Simulation summary

When the Si adatom on the Al-terminated NiAl(100) surface (1.5 Si/nm², most stable site) is calculated with rev-vdW-DF2, the perpendicular height of silicon measured from the outermost atoms of the clean surface is 1.54 Å, the r(Si–nearest Al) is 2.52 Å, the r(Si–nearest Ni) is 2.95 Å and the net Bader charge of Si is -1.65 e.